fergusonite PrNbO₄(221̄) deposited on rhombohedral RbTmS₂(0001); r²SCAN+rVV10 with HSE06 band edges (remark: 4f levels left out); ΔE_v (PrNbO₄ relative to RbTmS₂): -4.44 eV; ΔE_c (PrNbO₄ relative to RbTmS₂): -2.38 eV